Calculated properties

N on O's site near the interface of amorphous Al2O3 on amorphous InGaZn4O7, 0.0 Å into the amorphous Al2O3 from interface 1, at a site bonded to 2 Al + 2 Zn; HSE06 hybrid DFT (remark: one site in one model; includes a wider rearrangement of the stack; not converged with the cell's size; this method missed its lab check); E(+2/+1) − EV, with EV of amorphous InGaZn4O7: 1.60 eV; E_CBM(a-InGaZn4O7) − ε(+2/+1): 0.87 eV; E(+2/+1) − EV, with EV of amorphous Al2O3: 1.45 eV; E_CBM(a-Al2O3) − ε(+2/+1): 3.98 eV